Computed values

Calculations on a neutral missing zirconium atom (VZr) in ZrIrPt2 in P4/mmm (vs. pure elements, 32 atoms/cell) with DFT-HSE06 (remark: doubtful: it includes the strain energy of another functional's geometry) yield a ΔEf of 6.04 eV.
Calculations on a neutral W vacancy in WSSe in Pnnm (24-atom cell, from the pure elements) with r2SCAN+rVV10 (remark: doubtful: it includes the strain energy of another functional's geometry) yield a ΔEf of 5.22 eV.
Calculations on a neutral aluminum-on-yttrium antisite (AlY) in Y2Cu3Zn4Al in P-4m2 (vs. pure elements, 40 atoms/cell) with DFT-HSE06 (remark: doubtful: it includes the strain energy of another functional's geometry) yield a ΔEf of 2.21 eV.
With DFT-HSE06, we obtain for a neutral xenon interstitial (Xe_{i}) in YScCSe in R3m (vs. pure elements, 64 atoms/cell) (remark: doubtful: it includes the strain energy of another functional's geometry) a ΔEf of 9.36 eV.
With SCAN+rVV10, we obtain for a neutral missing niobium atom (VNb) (site 4 of 5) in ordered Ta0.125Nb0.875P in Amm2 (vs. pure elements, 32 atoms/cell) (remark: doubtful: it includes the strain energy of another functional's geometry) a ΔEf of 4.84 eV.
Calculations on a neutral oxygen interstitial (O_{i}) in ordered ScTe0.5S0.5 in P63/mmc (vs. pure elements, 32 atoms/cell) with DFT-PBEsol yield a ΔEf of -2.63 eV.
Calculations on a neutral boron interstitial (B_{i}) in Ba4ScNb3O12 in Im-3m (vs. pure elements, 40 atoms/cell) with DFT-PBEsol yield a ΔEf of 4.21 eV.
Calculations on a neutral H interstitial in La2O in P4/mmm (24-atom cell, La-rich) with DFT (LDA) (remark: doubtful: it includes the strain energy of another functional's geometry) yield a ΔEf of -0.88 eV.